Calculated properties

Cs3Bi2Br9 (P-3m1); r²SCAN+rVV10; hole mass in the heaviest direction 2.40 mₑ; holes' distance to the next band at their edge 0.71 eV; electrons' least distance to the next band, among the states near their edge 0.46 eV; holes' least distance to the next band, among the states near their edge 0.52 eV; greatest mass of either carrier in any direction 2.40 mₑ; greater of the two carriers' density-of-states masses 3.32 mₑ
Na2NiRuAs2 (Ibam); r²SCAN; density 5.38 g/cm³; energy above competing phases 9 meV/atom; cohesive energy 3.60 eV/atom; states at Fermi level 0.59 per eV per atom
Ca2PbF6 (Immm); HSE06; formation energy -3.50 eV per atom
TaVFe2Sb2 (P-4m2); r²SCAN; formation energy -0.14 eV per atom
TiNbB2Cl2 (P3m1); PBEsol; formation energy -1.22 eV per atom
NbP5O15 (P1); r²SCAN; energy above competing phases 39 meV/atom
Sn7S8 (Fm-3m); r²SCAN+rVV10; formation energy -0.42 eV per atom
BaCdSbH (P3m1), start: r²SCAN; derived from G0W0@r²SCAN; calculated mismatch between the G0W0 gap and 1.7 eV 0.06 eV